α-Hg2MoO4 in C2/c was studied in r²SCAN+rVV10, where its shear modulus G equals 19 GPa and its elastic modulus equals 52 GPa.